non-crystalline SiO2 bearing 4.1 surface OH groups per nm², reaction O-H* + SiMe2Cl2 → O-SiMe2Cl* + HCl (first ligand exchange), 1.45 nm² cell; transition-state theory on HSE06-D3(BJ)//r2SCAN+rVV10 with a CCSD(T) cluster correction (remark: r2SCAN+rVV10 missed its lab check on barriers; one patch of a glass that a learned potential made); log10(k/s⁻¹) from the adsorbed state at 300 °C: -1.3; log10(k/s⁻¹) from the adsorbed state at 400 °C: 0.6